Simulation summary

Within r²SCAN, the (110) surface of Cu2Ga2TeSe3 (space group C2) is found to have a surface formation energy of 0.4 J/m^2.